Calculated properties

the Y₃Pt₂AuZn₃ (10-10) surface (#189) (thickness t = 18.9 Å) was studied in r²SCAN+SOC, where its work function φ equals 3.27 eV. Rb₃NaRu₂O₈ (#164) was studied in DFT (LDA), where its max. atomic spin moment ms equals 0.726 Bohr magnetons.